crystal	symmetry	system	theory	remark	result
K2Y4Cu4Se9	C2/m	(001) surface, ending in Se over Y, from the bulk band edges	HSE06 hybrid DFT	-	CBM depth below vacuum 3.95 eV
KNaNdNbO5	P4/nmm	(001) surface, ending in half a plane of K over O	r2SCAN meta-GGA	-	outward relaxation of surface K atoms relative to the slab center -0.40 Å
(100)-oriented tetragonal Ti3Co5B2 surface	P4/mbm	Ti-terminated, with Co, Co, Ti, B, Co, TiCo and Co beneath and, on the other side, B-terminated, with Co beneath	r2SCAN meta-GGA	-	average surface energy 2.84 J m⁻²; average isotropic surface stress (positive = tensile) 3.0 N/m
cotunnite-type CaH2	Pnma	(100) surface, ending in H over H and Ca, from the bulk band edges	HSE06 hybrid DFT	-	CBM depth below vacuum 1.84 eV
orthorhombic CuAlSeS	I212121	selenium monovacancy (VSe)	HSE06 hybrid DFT	-	ε(+2/0) − Ev 0.53 eV; Ec − ε(+2/0) 2.10 eV; ε(0/-1) − Ev 1.78 eV; Ec − ε(0/-1) 0.85 eV; ε(-1/-2) − Ev 2.36 eV; Ec − ε(-1/-2) 0.26 eV
orthorhombic SrPtIn	Pnma	dilute solid solution of manganese	r2SCAN meta-GGA	it replaces In	dissolution energy at saturation 0.33 eV; solute relaxation volume -4.4 Å³ per solute atom; solute magnetic moment 4.3 μ_B
(0001)-oriented trigonal CoAs2O6 surface	P-31m	terminated by a half layer of Co, with 3 O beneath	r2SCAN+U	-	outward relaxation of surface Co atoms relative to the slab center -0.66 Å
tetragonal silver tetrafluoroaurate	I4/mcm	sulfur dopant on a fluorine site (SF)	r2SCAN with HSE06 band edges	-	E_ZPL (hole capture, initial charge -1) 1.87 eV; E_rel (h⁺ capture at q = -1) 0.20 eV; emission maximum assuming radiative hole capture by a center of charge -1 1.67 eV; FWHM at 300 K of the luminescence from hole capture by a centre of charge -1 0.24 eV